SCAN run on Ca2Pd3Ga [R-3m] finished: formation energy from the elements = -0.85 eV/atom